Mn2GeS4 in Fd-3m, neutral S vacancy, 28-atom cell, from the pure elements by r2SCAN meta-GGA → formation energy 1.37 eV
Pt2AgGa2 in P4/mbm, neutral Pt-on-Ag antisite, 30-atom cell, from the pure elements by HSE06 hybrid DFT (remark: doubtful: it includes the strain energy of another functional's geometry) → formation energy -0.23 eV
VB2F8 in C2/m, No. 12, neutral interstitial boron, 33-atom cell, from the pure elements by rVV10 → formation energy 2.94 eV
Ga8Te3SeS4 in P1, neutral S-on-Te antisite (site 3 of 3), 32-atom cell, from the pure elements by rVV10 → formation energy -0.83 eV